Calculated properties

SiMe3Cl adsorbed on bare θ-TaN(0001), ending in Ta, coverage 1.12 per nm², reacted: split into SiC2H6 (on Ta), CH3 (on Ta) and Cl (on Ta), 1 Si-C and 1 Si-Cl bonds opened
functional: r2SCAN+rVV10
remark: this method missed its lab check; the surface is metastable, as it has a lower form; other products may be lower
reactive adsorption energy from the gas (negative if exothermic): -3.77 eV